Calculated properties

hexagonal Nb2FeC in P63/mmc, No. 194 (compare: mixture) was studied in BEEF-vdW, where its formation energy in BEEF-vdW equals -0.162 eV per atom, its spread of the formation energy over BEEF-vdW's ensemble equals 0.119 eV per atom, its spread of the energy above the mixture of its competing phases equals 33 meV per atom and its share of the ensemble in which it lies below the mixture of its competing phases equals 0.0 %. Within BEEF-vdW, orthorhombic Ta3Co2Si3 in Cmcm, No. 63 (compare: unasked) is found to have a formation energy in BEEF-vdW of -0.628 eV per atom and a spread of the formation energy over BEEF-vdW's ensemble of 0.164 eV per atom. Within BEEF-vdW, LaY3P4 in R-3m (compare: mixture) is found to have a formation energy in BEEF-vdW of -1.645 eV per atom, a spread of the formation energy over BEEF-vdW's ensemble of 0.170 eV per atom, a spread of the energy above the mixture of its competing phases of 4 meV per atom and a share of the ensemble in which it lies below the mixture of its competing phases of 0.0 %. Be2NbN3 in C2/c (compare: mixture) was studied in BEEF-vdW, where its formation energy in BEEF-vdW equals -0.900 eV per atom, its spread of the formation energy over BEEF-vdW's ensemble equals 0.249 eV per atom, its spread of the energy above the mixture of its competing phases equals 41 meV per atom and its share of the ensemble in which it lies below the mixture of its competing phases equals 42 %.